- wurtzite-stannite Cu2CdGeS4 [Pmn21], (110) surface: DFT-r2SCAN surface energy 0.33 J/m2
- Hg8In [I4/mmm], (411) facet: r²SCAN+rVV10 surface energy 0.49 J/m2
- BaCa2Sb2 [P-3m1], (0001) facet: r²SCAN+rVV10 surface energy 0.59 J/m2
- Al2SnCl8 [C2/c], (001) surface: r²SCAN+rVV10 surface energy 0.13 J/m2